According to r2SCAN meta-GGA, tetragonal GaLi<sub>2</sub>NaI<sub>4</sub> (I4/mmm, No. 139) (remark: doubtful: the cell and its end members may not have kept one structure) has an energy of mixing from Na3GaI4 and Li3GaI4 in the I4/mmm structure of 13.82 meV/atom.